Calculations on the recoil ejection of CuO from the surface of (111)-oriented copper with 9.1 × 10¹⁴ oxygen atoms/cm² added to its bare surface (outward-normal kick to the whole CuO group incl. shared ligands, 6 Cu-Cu, 1 Cu-O and 2 O-Cu bonds to the surface, Cu 0.75 Å below the highest atom, 0.66 nm² cell, 0 K, single trajectory at 11.09 eV recoil) with r2SCAN molecular dynamics (remark: may be off, as the trajectory didn't conserve energy well) yield an attractive force drawing CuO back to the surface after 106.34 fs of 0.57 eV/Å and an attractive force drawing CuO back to the surface after 128.87 fs of 0.14 eV/Å.